Compound, Symmetry, Case, Method, Result
O6Pb2SnZr, P4mm, -, SevenNet-l3i5 (machine-learned potential), lowest optical phonon frequency at Γ (imaginary shown as negative) -56.85 cm^-1
Ge3Se4Sn, Cm, "+4.5% shear, axes [001] and [010]", RPBE, strain energy per atom 4.610 meV atom⁻¹; shear component of the stress tensor 1.237 GPa